Calculated properties

Cu3NbSe3Te (R3m) | MGGAC | average electron effective mass 1.11 m_0